Computed values

At the CHGNet 0.3.0 (machine-learned potential) level, B2 CoAl (Pm-3m) (remark: without LO-TO splitting) shows a highest Γ-point phonon frequency of 207 cm-1.